Simulation summary

With r2SCAN meta-GGA, we obtain for Cl at the coincidence-site interface formed by Cu(111) and wurtzite-type AlN(0001̄) with N termination (most stable site, one solute atom per 0.72 nm², matched at 13:9 surface cells, rotated by 13.9°, AlN strained by -2.2% and -2.2%) (remark: an idealized interface, with no sites tried inside the AlN) a r_min(Cl–Cu) measured from the solute of 2.28 Å, a r_min(Cl–N) measured from the solute of 2.98 Å and an atomic volume of the Cl solute (Voronoi) of 15.1 Å3.